Computed values

Within PET-OMAD-S (machine-learned potential), Ru3LaSiSb (P-6m2) is found to have a mean atomic volume of 18 Å^3/atom.